Pd7Se4 (space group P21212) by DFT-r2SCAN -> magnetic moment 0.0 μB per atom
Y3SbO6 (space group I213) by DFT-r2SCAN -> magnetic moment 0.0 μB per atom
SnVO3F (space group P21) by r2SCAN+rVV10 (remark: the magnetic order is undecided) -> magnetic moment 0.3 μB per atom
PtInSi2 (space group P1) by DFT-r2SCAN -> magnetic moment 0.0 μB per atom
Ca3RuO5 (space group Pmma) by DFT-r2SCAN -> magnetic moment 0.0 μB per atom
Ta5N3 (space group C2/c) by DFT-r2SCAN -> magnetic moment 0.0 μB per atom
Ni2CoS6 (space group P21/c) by DFT-r2SCAN (remark: the magnetic order is undecided) -> magnetic moment 0.0 μB per atom
Ni2SiO5 (space group P-1) by DFT-HSE06 -> magnetic moment 0.0 μB per atom
Cu2GaBS4 (space group I-42m) by r2SCAN+rVV10 -> magnetic moment 0.0 μB per atom
Cu5AlTe4 (space group P-42m) by DFT-r2SCAN -> magnetic moment 0.0 μB per atom
Sb4Si2Te3 (space group P-3m1) by r2SCAN+D4 -> magnetic moment 0.0 μB per atom
Ho2ScGe2 (space group P4/mbm) by DFT-r2SCAN (remark: 4f moments left out; the magnetic order is undecided) -> magnetic moment 0.1 μB per atom
Nb2Cr4C3 (space group P4/nmm) by DFT-r2SCAN (remark: the magnetic order is undecided) -> magnetic moment 0.0 μB per atom
MnCuZnP2 (space group P21) by r2SCAN+rVV10 -> magnetic moment 0.0 μB per atom
HfMnNiZn2Ge4 (space group Cmcm) by DFT-r2SCAN -> magnetic moment 0.0 μB per atom
Mg2MnRuN4 (space group P1) by DFT-r2SCAN -> magnetic moment 0.0 μB per atom
Cu2Ge2Te3 (space group P21) by r2SCAN+rVV10 -> magnetic moment 0.0 μB per atom
Mg2P3I (space group R-3m) by DFT-r2SCAN -> magnetic moment 0.0 μB per atom
GaSnO3(NO) (space group Pc) by r2SCAN+rVV10 -> magnetic moment 0.0 μB per atom
KClO3 (space group P3m1) by DFT-r2SCAN -> magnetic moment 0.0 μB per atom
CrFeNi2 (space group P-1) by DFT-r2SCAN -> magnetic moment 1.1 μB per atom
Ti3MoN5 (space group Cmc21) by DFT-r2SCAN -> magnetic moment 0.0 μB per atom
KCuFe2S4 (space group Cc) by DFT-r2SCAN -> magnetic moment 0.0 μB per atom
Ca3N2 (space group P-4c2) by DFT-r2SCAN -> magnetic moment 0.0 μB per atom
SrNi4Si (space group P42/mnm) by DFT-r2SCAN -> magnetic moment 0.0 μB per atom
ZnGeSb2 (space group R3m) by r2SCAN+rVV10 -> magnetic moment 0.0 μB per atom
Li2Cu2O3 (space group P21/m) by DFT-r2SCAN -> magnetic moment 0.0 μB per atom
BaNi2TiO6 (space group P-1) by r2SCAN+U (remark: the magnetic order is undecided) -> magnetic moment 0.1 μB per atom
SrRu2S5 (space group Pca21) by DFT-r2SCAN -> magnetic moment 0.0 μB per atom
Ca3C3Se (space group P-6m2) by DFT-r2SCAN -> magnetic moment 0.0 μB per atom
Ge3S5 (space group P21/c) by r2SCAN+rVV10 -> magnetic moment 0.0 μB per atom
GeSb2Se5 (space group P21/m) by r2SCAN+rVV10 -> magnetic moment 0.0 μB per atom